Computed values

Zr2HF (P-4m2) was studied in MS2 (remark: doubtful: it includes the strain energy of another functional's geometry), where its mixing enthalpy with respect to P42/mmc ZrH and P42/mmc ZrF equals -38.75 meV/atom.